Computed values

compound  system  method  remark  result
complex of one oxygen vacancy and 2 fluorine atoms near the interface of Si4O5N2 on Si(001)  1.5 Å into the a-Si4O5N2 from interface 1  r²SCAN  one site in one model; not checked against measurements  binding energy (positive if bound) relative to 2 separate atoms of interstitial F 4.7 Å into the amorphous Si4O5N2 (Fermi level at the VBM of Si) 3.33 eV; binding energy (positive if bound) relative to 2 separate atoms of interstitial F 4.7 Å into the amorphous Si4O5N2 (Fermi level at mid-gap of Si) 2.57 eV; binding energy (positive if bound) relative to 2 separate atoms of interstitial F 4.7 Å into the amorphous Si4O5N2 (Fermi level at the CBM of Si) 1.82 eV
otherwise Cl-covered Ge(001)-2×1  reaction CH3* + H* → CH4(g) (recombinative desorption) at the two atoms of one dimer (Ge-CH3 and Sn-H), 2.56 nm² cell  HSE06-D3(BJ)//r2SCAN+rVV10  r2SCAN+rVV10 missed its lab check on barriers; the surface rearranged as it relaxed  energy barrier 1.94 eV; reverse reaction barrier relative to the adsorbed product state 1.54 eV
α-quartz SiO2  F replacing O paired with S replacing O, total magnetic moment 1 μB for q = 0 and 0 μB for q = -1, metastable configuration at q = -1  DD-r2SCAN  one charge is never the lowest (negative U); such values missed their lab check  vertical emission energy for radiative capture of an electron by the defect in charge state 0 1.20 eV; vertical optical transition energy for electron ionization at q = -1 5.68 eV; vertical luminescence energy for valence-band hole capture, initial defect charge -1 4.90 eV; vertical photoionization energy for hole emission from charge state 0 9.38 eV
bare β-Ga2O3(010)  C atom (bonded to 3 H and C; C-C 1.49 Å) of intact adsorbed acetylacetone (enol), coverage 0.73 per nm²  r2SCAN on r2SCAN+rVV10 geometries  the surface is metastable, as it has a lower form; at best metastable, as a reacted form is lower; a bond of the surface opens  Bader charge on C in the ground state -0.07 e; Bader charge of C with the core hole (hole charge included) -1.15 e; number of electrons gained by the adsorbate on core-hole formation from Bader analysis, which overestimates the charge transfer 0.20
hafnon (HfSiO4)  Cu interstitial defect  DD-RSH-CAM  a lower state may be missing; the carriers may be the host's own; less sure for a partly filled d or f shell; a charge may not be stable; this method missed its lab check  transition level ε(3+/2+) measured from the VBM 0.80 eV; transition level ε(3+/2+) measured down from the CBM 8.10 eV
TiO2(101) (anatase, clean surface)  surface Ti atom (bonded to 5 O, and to O of the adsorbate; 0.9 Å below the adsorbate-free surface's top heavy atom; one of 2 alike) beside intact adsorbed Mo(CO)6, surface coverage 0.86 nm⁻²  r2SCAN ΔSCF on r2SCAN+rVV10 geometries  its lab check passed, but had no case like this; less sure for a transition metal in a compound  initial-state Ti 2p3/2 chemical shift referenced to the substrate signal -0.32 eV
pre-reaction complex for the gas-phase abstraction reaction IrCl(CO)3 + SiCl3 → Ir(CO)3 + SiCl4  multiplicity: doublet  PBE0-D3(BJ)//ωB97X-D3(BJ)  not checked against measurements; strong spin-orbit coupling is left out  relative enthalpy ΔH at 298 K (isolated reactants taken as zero) -160.2 kJ/mol
amorphous mixed oxide of indium, gallium and zinc in the atomic proportions 1:2:1  O atom (bonded to 2 Ga and 1 Zn; to 2 Ga and 2 Zn without the defect; 3.31 Å from the defect) at an O vacancy holding one H (charge +1; as H on metal; the missing O was bonded to 1 In, 1 Ga and 1 Zn; nearest metals Ga at 1.8 Å, Zn at 2.3 Å, In at 2.6 Å, Ga at 3.2 Å and Zn at 3.3 Å)  LAK on r2SCAN geometries  such values missed their lab check; a learned potential made the glass  ¹⁷O quadrupole coupling constant (C_Q) 4.31 MHz